Relaxed structures from a DFT study of an ordered monolayer of the aminosilane C22H49NSi (O-H* + R-SiMe2(NMe2) → O-SiMe2R* + HNMe2, R = octadecyl) on α-quartz SiO2(0001) with 9.7 geminal silanols per nm²

They can include metastable forms, forms that only their symmetry keeps from distorting, and reference structures, such as a clean host or a free molecule. Many lattices were held, and may come from another functional. Learned potentials proposed many of the starting structures, and made any amorphous part.

A slab (40 C, 96 H, 36 O and 17 Si atoms), relaxed in rev-vdW-DF2 with the first 24 atoms held:
189
Lattice="-8.2789 -1.5933 0 5.5193 -6.3731 0 0 0 54" pbc="T T F"
H -2.756 -7.263 1.009
O -2.461 -6.338 1
H 0.924 -4.077 1.009
O 1.218 -3.152 1
H -3.676 -2.483 1.009
O -3.381 -1.558 1
H -0.725 -6.367 1.192
H -5.324 -4.774 1.192
H -1.645 -1.588 1.192
O 0.182 -6.099 1.441
O -4.417 -4.506 1.441
O -0.738 -1.32 1.441
Si 1.347 -6.998 2.098
Si -3.253 -5.405 2.098
Si 0.427 -2.218 2.098
O 2.318 -5.86 2.697
O -2.282 -4.266 2.697
O -6.881 -2.673 2.697
O -3.629 -6.429 3.291
O 0.051 -3.242 3.291
O -4.549 -1.649 3.291
Si 3.385 -5.634 3.89
Si -1.215 -4.04 3.89
Si -5.814 -2.447 3.89
O -0.725 -5.471 4.492
O -5.269 -3.855 4.485
O -1.67 -0.691 4.509
O 2.713 -4.781 5.113
O -1.917 -3.239 5.114
O -6.545 -1.626 5.099
Si -1.064 -6.495 5.715
Si 2.693 -3.273 5.723
Si -1.996 -1.736 5.716
O 1.219 -2.96 6.329
O -3.494 -1.566 6.328
O -2.509 -6.206 6.394
O 0.037 -6.306 6.896
O -4.492 -4.63 6.913
O -0.908 -1.531 6.908
Si 1.34 -7.045 7.508
Si 0.456 -2.154 7.521
Si -3.216 -5.366 7.605
O 2.398 -5.913 7.979
O -6.913 -2.549 8.145
O -2.183 -4.307 8.303
O 0.176 -3.211 8.731
O -3.67 -6.35 8.812
O -4.572 -1.58 8.811
Si 3.383 -5.719 9.266
Si -1.011 -4.075 9.415
Si -5.823 -2.481 9.362
O -5.199 -3.915 9.773
O -1.395 -0.688 9.766
O -0.261 -5.428 9.975
H 2.59 -3.147 10.009
H -1.779 -1.508 10.142
H -0.695 -6.281 10.218
H 1.508 -5.169 10.361
O 2.475 -4.947 10.422
O -1.541 -3.199 10.7
O -6.46 -1.709 10.678
H -3.76 -5.085 10.973
H -2.328 -5.887 11.638
H -4.123 -1.905 11.61
C -3.118 -5.155 11.857
H 4.601 -5.981 12.202
Si -2.313 -3.516 12.17
H -0.797 -1.37 12.171
H -5.281 -4.025 12.292
H 1.314 -2.909 12.339
Si -6.821 -2.062 12.304
C -3.434 -2.063 12.451
H -2.862 -1.134 12.596
C -0.376 -0.464 12.613
H -3.714 -5.546 12.688
C -6.236 -3.79 12.776
H 0.239 -6.511 12.876
C -0.568 -7.073 13.367
H -0.377 -4.38 13.438
H -4.019 -2.229 13.366
H -1.367 -6.374 13.64
C -1.194 -3.679 13.68
H -0.545 -0.496 13.706
H -0.718 -2.726 13.948
H 1.609 -4.546 14.135
H 3.34 -4.266 14.075
C -6.12 -4.058 14.29
H -5.685 -1.115 14.307
H -2.746 -4.961 14.536
C 2.417 -3.943 14.59
H -5.297 -3.453 14.721
H 1.243 -2.143 14.826
C -2 -4.223 14.885
H -2.593 -3.405 15.335
H -0.229 -5.314 15.486
H 1.962 -6.356 15.712
H 3.708 -6.098 15.763
H -2.362 -6.685 15.867
C -1.141 -4.914 15.963
C 2.534 -4.305 16.068
C 2.759 -5.807 16.255
H -4.913 -5.333 16.533
C -1.869 -6.074 16.649
H 1.615 -3.999 16.603
H -0.795 -4.178 16.713
H -0.12 -7.33 16.822
H 0.582 -0.785 17.186
H -2.685 -5.69 17.291
H -3.386 -1.914 17.256
H -1.63 -1.726 17.356
C -0.957 -6.99 17.465
C 2.777 -6.275 17.707
C -2.581 -1.417 17.834
C -7.209 -1.837 18.023
H -5.51 -3.177 18.127
H 1.837 -5.966 18.202
H -0.492 -6.423 18.295
H 3.594 -5.766 18.255
H 0.711 -2.962 18.556
H -2.509 -7.872 18.687
H -3.303 -3.91 18.758
C -6.314 -2.807 18.793
H -1.545 -3.765 18.882
C -2.616 -1.93 19.273
C -2.493 -3.45 19.359
C 1.198 -2.399 19.378
H 2.878 -3.752 19.56
H -5.807 -2.263 19.614
H -3.56 -1.608 19.752
H -1.801 -1.457 19.856
H 0.809 -5.102 20.026
H 0.378 -2.02 20.017
H -3.219 -5.982 20.182
C 2.068 -3.348 20.198
H -1.462 -5.826 20.307
C -2.412 -5.54 20.799
C 1.289 -4.502 20.826
C -2.545 -4.017 20.777
H -5.709 -4.367 21.001
H 2.977 -5.83 21.091
H -3.494 -3.718 21.263
H 0.462 -4.093 21.437
H -1.735 -3.566 21.385
H 0.906 -7.178 21.56
H -0.353 -0.151 21.568
C 2.15 -5.413 21.697
H -6.874 -1.575 21.685
C -2.305 -7.676 22.186
C -2.454 -6.154 22.195
C 1.371 -6.554 22.349
H 2.631 -4.803 22.488
H -3.405 -5.882 22.691
H -2.461 -1.496 22.656
H -1.65 -5.711 22.814
H 0.533 -6.135 22.937
H -0.251 -2.294 22.974
H -4.627 -2.764 23.136
H 1.508 -2.136 23.086
C -3.291 -1.068 23.251
C -7.858 -1.922 23.581
C 0.561 -1.85 23.585
C -4.073 -2.202 23.915
H 2.702 -6.816 24.034
H -2.409 -3.572 24.026
H 4.993 -6.425 24.079
H -7.051 -1.48 24.197
H -0.195 -4.402 24.401
H -4.541 -4.854 24.522
H 1.567 -4.276 24.469
H -4.842 -1.773 24.586
C -3.192 -3.173 24.699
C 0.639 -3.979 24.993
C 0.526 -2.455 24.988
H -2.319 -5.74 25.295
C -3.963 -4.341 25.316
H -2.659 -2.623 25.498
H -0.413 -2.157 25.491
H 1.346 -2.023 25.592
H 3.818 -5.44 25.868
C -3.064 -5.36 26.017
H -4.711 -3.954 26.034
H 0.685 -5.681 26.37
C 0.63 -4.58 26.397
C -3.834 -6.531 26.626
H -2.488 -4.85 26.81
H -0.288 -4.304 26.938
H -3.155 -7.287 27.05
H 1.485 -4.216 26.986
H 3.776 -4.597 27.433
